DFT results

We ran r²SCAN on an O vacancy plus 2 extra H atoms near the interface between (001)-oriented bixbyite In2O3 and an amorphous Al2O3 overlayer (0.1 Å deep in a-Al2O3, measured from interface 1) (remark: one site in one model; shallow levels aren't counted; the passivant doesn't stay bonded at the defect; the defect moves or rebonds away from this site; includes a wider rearrangement of the stack) and found that its energetically favoured charge state throughout the energy gap of In2O3 in the bixbyite structure is 4 e.